{"formula": "Rb2AsI5", "sg": "I4mm, #107", "xc": "r2SCAN", "r2SCAN gap without SOC [eV]": 2.16}
{"formula": "Sr2FeSbO6", "sg": "C2/m, #12", "xc": "r2SCAN+U", "Fe-site μ_spin magnitude (incl. SOC) [μ_B]": 4.01}
{"formula": "C6H6NO6P", "sg": "P2_1, #4", "xc": "r2SCAN+rVV10", "elastic modulus c11 [GPa]": 24.6, "elastic modulus c12 [GPa]": 12.3, "elastic modulus c13 [GPa]": 12.9, "elastic modulus c22 [GPa]": 31.0, "elastic modulus c23 [GPa]": 13.4, "elastic modulus c33 [GPa]": 20.8}
{"formula": "Na2USnTe4 (sodium uranium tin telluride)", "sg": "P2/m, #10", "xc": "r2SCAN+rVV10", "average Bader volume per Na atom [Å^3]": 10.3, "average Bader volume per U atom [Å^3]": 23.2, "average Bader volume per Sn atom [Å^3]": 25.2, "average Bader volume per Te atom [Å^3]": 46.9}
{"formula": "FeCo10B3 (iron cobalt boride)", "sg": "Fm-3m, #225", "xc": "r2SCAN", "fractional change in magnetic moment per fractional change in volume": 0.84, "inverse volume compressibility [GPa]": 226}
{"formula": "C4H4Br2O2", "sg": "Pbca, #61", "xc": "r2SCAN+rVV10", "E_f [eV per atom]": -0.30}
{"formula": "scotlandite (PbSO3)", "xc": "r2SCAN", "bulk elastic modulus [GPa]": 61}
{"formula": "AgBeAsO4", "sg": "I-4, #82", "xc": "r2SCAN", "Vzz(Ag) [×10²¹ V/m²]": 6.80, "quadrupole asymmetry parameter for silver": 0.00, "Vzz(Be) [×10²¹ V/m²]": 0.035, "quadrupole asymmetry parameter for beryllium": 0.00, "modulus of the beryllium nuclear quadrupole coupling e²Qq/h [MHz]": 0.045, "Be NQR frequency ν_NQR (highest line) [MHz]": 0.023}
{"formula": "Zr8Sn2C3N3", "sg": "P-3m1, #164", "xc": "r2SCAN", "color coordinate L*": 80, "a* (CIELAB colour)": 0.00, "colour coordinate b*": 6, "colour coordinate C* (CIELAB)": 6}
{"formula": "C2H8AuClN4S2", "sg": "C2/c", "xc": "r2SCAN+rVV10", "average QTAIM charge of Au [e]": 0.11, "average QTAIM charge of C [e]": 1.07, "average QTAIM charge of N [e]": -1.30, "average QTAIM charge of H [e]": 0.48, "average QTAIM charge of S [e]": -0.03, "average QTAIM charge of Cl [e]": -0.79}
{"formula": "La2HgS4", "sg": "C2/m", "xc": "r2SCAN+rVV10 shifted to the HSE06 gap", "long-wavelength refractive index": 2.38, "high-frequency dielectric constant ε∞": 5.65, "refractive index n (λ = 589 nm)": 2.51, "static electronic birefringence": 0.283, "birefringence at 589 nm": 0.342, "Abbe coefficient": 13}
{"formula": "PtSc6S4", "sg": "Cmcm", "xc": "HSE06", "calculated Eg^SOC [eV]": 0.00}
{"formula": "Ba3Si2B6O16", "sg": "P-1, #2", "xc": "r2SCAN shifted to the HSE06 gap", "real part of the refractive index at 589 nm with the electric field 14° off the b axis": 1.68, "RI at 589 nm (44° from the c axis)": 1.69, "n(589 nm) at 32° from the a axis": 1.70}
{"formula": "Sr4NiRh3O12 (strontium nickel rhodium oxide)", "sg": "Im-3m, #229", "xc": "r2SCAN+U", "unscreened Drude plasma energy [eV]": 2.51, "ħω of the lowest plasmon [eV]": 1.12, "width Δ(ħω) of the transparency band above the plasmon [eV]": 0.00, "fraction of incident sunlight absorbed by an opaque specimen [%]": 62, "luminous transmittance T_lum for a 10 nm thin film [%]": 47, "absorptive part ε2 of the interband dielectric function averaged from 800 to 2500 nm": 14}
{"formula": "Pt5CuP (platinum copper phosphide)", "sg": "P4/mmm, #123", "xc": "r2SCAN", "mean atomic volume [Å^3/atom]": 14.8}
{"formula": "Ni3GeB", "sg": "P6_3/mmc, #194", "xc": "r2SCAN", "elastic modulus c11 [GPa]": 272, "elastic modulus c12 [GPa]": 155, "elastic modulus c13 [GPa]": 162, "elastic modulus c33 [GPa]": 344, "elastic modulus c44 [GPa]": 108}